First-principles data

HSE06 with independent particles run on In2TeS2 [I41md] finished: electronic permittivity by independent particles on HSE06's bands = 5.60, absorption coefficient at 248 nm on HSE06's bands = 77.31 per μm
HSE06 with independent particles run on AlInCu₂Se₂S₂ [P1] finished: electronic permittivity by independent particles on HSE06's bands = 6.33, absorption coefficient at 248 nm on HSE06's bands = 46.60 per μm
HSE06 with independent particles run on GdSeF [P4/nmm] finished: electronic permittivity by independent particles on HSE06's bands = 5.88, absorption coefficient at 248 nm on HSE06's bands = 50.40 per μm
HSE06 with independent particles run on Gd2H4S [R-3m] finished: electronic permittivity by independent particles on HSE06's bands = 6.46, absorption coefficient at 193 nm on HSE06's bands = 115.95 per μm
HSE06 with independent particles run on BiMnSrF [P4/nmm] finished: electronic permittivity by independent particles on HSE06's bands = 7.96, absorption coefficient at 193 nm on HSE06's bands = 131.53 per μm
HSE06 with independent particles run on ZrAmBa₂O₆ [P4/mmm] finished: electronic permittivity by independent particles on HSE06's bands = 4.15, absorption coefficient at 193 nm on HSE06's bands = 34.36 per μm